HSE06 predicts that Cs2LiAl3F12 (space group R-3m) has a calculated band-gap energy of 9.62 eV.